How well do first-principles methods describe Cs2RbPdF6 (I4/mmm)?

### Density
| source | value | notes |
|---|---|---|
| r2SCAN | 4.67 g/cm³ | calculated |
| experiment | 4.8 g/cm³ | tetragonal, 298 K, X-ray |